formula; space group; case; functional; remark; result
WMo5Cr2N8; Cm; -; RPBE; -; density of states within about 0.4 eV of the Fermi level 0.458 states/eV per atom
V3Al2N; P4132; on the lattice of V3Ga2N; PBE; -; density of states within about 0.4 eV of the Fermi level 0.580 states/eV per atom
MoGeSi; P2₁/m; +2% uniaxial strain along [100]; PBE; -; "density of states within about 0.4 eV of the Fermi level 0.146 states/eV per atom; energy relative to the unstrained cell 4.832 meV/atom; uniaxial stress, positive in tension 5.052 GPa"
Fe₅CoSe₆; P-3m1; -0.75% uniaxial strain along [11-20]; PBE; -; "density of states within about 0.4 eV of the Fermi level 1.111 states/eV per atom; spin polarisation near the Fermi level -43.54 %; largest spin moment on one atom 2.381 μB; energy relative to the unstrained cell 0.300 meV/atom; uniaxial stress, positive in tension -0.731 GPa"
SnSi₃C₂Ge₂; P3m1; -; LDA; -; density of states within about 0.4 eV of the Fermi level 0.258 states/eV per atom
SnSi₂; P3m1; on the lattice of GeSi2; rev-vdW-DF2; -; density of states within about 0.4 eV of the Fermi level 0.081 states/eV per atom
NbAl₅; P6₃22; -; RPBE; doubtful; density of states within about 0.4 eV of the Fermi level 0.508 states/eV per atom
W₂TiMoSe₈; Pmm2; at 1.5 GPa; GFN1-xTB (tight binding); -; density of states within about 0.4 eV of the Fermi level 0.405 states/eV per atom
YNi₄B; P6/mmm; +3% uniaxial strain along [11-20], other dimensions held; r2SCAN; -; density of states within about 0.4 eV of the Fermi level 0.556 states/eV per atom
RuCo₂Ni₂Si₁₀; R3m; at 4.5 GPa; PBEsol; -; density of states within about 0.4 eV of the Fermi level 0.273 states/eV per atom
Zr₃Ti₃C₂N₄; Cm; +3% uniaxial strain along [010]; r2SCAN; -; "density of states within about 0.4 eV of the Fermi level 0.338 states/eV per atom; energy relative to the unstrained cell 12.43 meV/atom; uniaxial stress, positive in tension 11.96 GPa"
Nb₂WMoS₈; Pmm2; +2% biaxial strain in the (010) plane, other dimensions held; optB88-vdW; -; density of states within about 0.4 eV of the Fermi level 0.422 states/eV per atom
ScFe₆Ge₆; P6/mmm; no spin; PBEsol; doubtful; density of states within about 0.4 eV of the Fermi level 1.397 states/eV per atom
Fe₄B₃; C2/c; -; PBE; -; "density of states within about 0.4 eV of the Fermi level 0.599 states/eV per atom; spin polarisation near the Fermi level -30.71 %; largest spin moment on one atom 1.885 μB"
TiMoS₂Se₂; P3m1; -; SCAN; doubtful: the average over energy may be far from the value at the Fermi level itself, and can even change the other way; density of states within about 0.4 eV of the Fermi level 0.223 states/eV per atom
HfZrNb₂O₈; P-4m2; +2% biaxial strain in the (001) plane; PBE; doubtful: the average over energy may be far from the value at the Fermi level itself, and can even change the other way; density of states within about 0.4 eV of the Fermi level 0.504 states/eV per atom
Ti₄Ni₃P₈; P-4m2; -2.4% biaxial strain in the (001) plane; PBE; -; "density of states within about 0.4 eV of the Fermi level 0.458 states/eV per atom; energy relative to the unstrained cell 13.70 meV/atom; mean in-plane stress, positive in tension -6.333 GPa"
CoZnO2; P-4m2; -; PBE; doubtful; density of states within about 0.4 eV of the Fermi level 0.126 states/eV per atom
Re₂PtGa; Pmmm; -; r2SCAN; -; density of states within about 0.4 eV of the Fermi level 0.740 states/eV per atom
GeGa₄Te₇; P-3m1; -; r²SCAN+rVV10; -; density of states within about 0.4 eV of the Fermi level 0.367 states/eV per atom
CoAgNi; P3m1; -0.75% uniaxial strain along [0001]; vdW-DF; doubtful; "density of states within about 0.4 eV of the Fermi level 1.202 states/eV per atom; largest spin moment on one atom 1.755 μB; energy relative to the unstrained cell 0.451 meV/atom; uniaxial stress, positive in tension -1.302 GPa"
Hf₂ZrVO₈; Cmmm; -1.2% biaxial strain in the (001) plane; PBEsol; -; "density of states within about 0.4 eV of the Fermi level 0.306 states/eV per atom; spin polarisation near the Fermi level 97.97 %; largest spin moment on one atom 0.975 μB; energy relative to the unstrained cell 4.012 meV/atom; mean in-plane stress, positive in tension -4.406 GPa"
SnOSe; P213; -; PBE; doubtful; density of states within about 0.4 eV of the Fermi level 0.066 states/eV per atom
TaVO4; P-421m; no spin; r²SCAN+rVV10; -; density of states within about 0.4 eV of the Fermi level 0.723 states/eV per atom